Compound; System; Theory; Bond length from Al to the ligand's alcohol OH [Å]; Shortest Al–Ow bond distance [Å]; Maximum Al–O(water) bond length [Å]
aqueous species Al(C₂H₆O₂)(H₂O)₅³⁺; "octahedral, singlet, ligand bound by 1 alcohol OH, protonated at alcohol O and coordinated alcohol O; ligand, in any protonation state: ethylene glycol"; B3LYP-D4/C-PCM with no outer waters; 1.924; 1.879; 1.910